Simulation summary

formula  space group  system  method  nearest-neighbour Ta–N distance, charge state -1 [angstrom]  nearest-neighbour Ta–N distance, charge state -3 [angstrom]
ScAl7N8  Cm  interstitial Ta, an ordered alloy  HSE06  2.08  2.09